Simulation summary

3C-SiC (F-43m), interstitial Ga, in the lowest form on its migration path; HSE06 (remark: a rival form or path lies close; not checked against measurements); lowest principal elastic dipole moment at charge +3 and E<sub>F</sub> = E<sub>v</sub> (positive sign: defect expands the lattice) 16.9 eV; P<sub>2</sub> (principal elastic dipole components ordered P<sub>1</sub> ≤ P<sub>2</sub> ≤ P<sub>3</sub>, positive = expansive), q = +3, E<sub>F</sub> = E<sub>VBM</sub> 17.9 eV; largest principal elastic dipole component, q = +3, Fermi level referenced to and set at the VBM (positive sign for lattice dilation) 18.9 eV
non-defect Ge–Ge bond near the interface of Ge(001) covered by GeO<sub>2</sub>, 1.1 Å into the Ge from interface 1, total charge 0, reaction: Ge-Ge + HF → Ge-F + H-Ge; r2SCAN (remark: one path at one site in one model; not checked against measurements); energy difference between final and initial states, E<sub>f</sub> − E<sub>i</sub> 1.27 eV
gas-phase dissociative ionization e⁻ + iPr-amd → CH3CHNC(CH3)NCH(CH3)2⁺ + CH3 + 2 e⁻, parent molecule: the neutral radical of the N,N'-diisopropylacetamidinato ligand; ωB97M-V//ωB97X-D3(BJ) (remark: not checked against measurements); thermochemical threshold E<sub>th</sub>(0 K) 9.10 eV
diamond-cubic germanium (Fd-3m, #227), Bi<sub>Ge</sub>-v<sub>Ge</sub> complex, overall spin moment 1 μB when the defect charge is 0, 2 μB when it is -1; HISS (remark: the spin is unsure; such barriers missed their lab check, and real ones can be far lower); non-radiative electron-capture barrier by Marcus theory, starting from charge state 0 0.73 eV; Marcus hole-capture barrier, q = -1 0.10 eV
amorphous SiOCN containing 11 atomic percent hydrogen (modeled as Si<sub>40</sub>O<sub>40</sub>N<sub>18</sub>C<sub>10</sub>H<sub>14</sub>), reaction Si-N + HF → Si-F + H-N of one molecule with one Si-N bond, one site selected as typical, initial bond length 1.72 Å, attacked Si linked to 2 O and 2 N, leaving-group N to 3 Si at 122° and 127° to the bond being broken; r2SCAN+rVV10 (remark: not checked against measurements; the glass is a bond-switching model); energy of the pre-reaction complex relative to the gas-phase molecule and the bare glass -0.48 eV
In-Ga-Zn oxide (amorphous, 1:3:6 metal atomic ratio), 13 O atoms (those within 4 Å of the defect) at an O vacancy holding one H (charge -1; as H on metal; the missing O was bonded to 1 In and 2 Zn; nearest metals Zn at 1.8 Å, In at 2.1 Å, Zn at 2.8 Å, Zn at 2.8 Å and Zn at 3.0 Å); r2SCAN (remark: not checked against measurements; a learned potential made the glass; it may ionize in a larger cell; metals trap two of the electrons, and in HSE06 such forms are almost never as stable as charge +1; without the cell's charged background, about 0.2 eV higher per unit of positive charge); average initial-state O 1s BE shift vs. the same atoms in the defect-free cell -0.12 eV
wurtzite AlN (P63mc), vacancy of N, charge -2, spin 1/2, about Cs symmetry, nucleus: N with 4 Al at 1.87 to 2.02 Å, 2.02 Å from the atom with the most spin, mean of 2 alike; r2SCAN on HSE06 geometries (remark: in a test radical the isotropic part was over 25% off the all-electron value); ¹⁴N Fermi contact hyperfine constant 10.9 MHz; ¹⁴N dipolar HFCC A<sub>dip</sub> (A∥ = A<sub>iso</sub> + 2A_dip) 1.09 MHz
the reaction CH3NCHC(CH2)O* → CH3NCC(CH2)O* + H* on Ni-terminated δ-Ni2Si(100) (axes b < a < c); optB88-vdW//rev-vdW-DF2 (remark: not checked against measurements); energy change of the surface reaction, each species adsorbed on its own 0.81 eV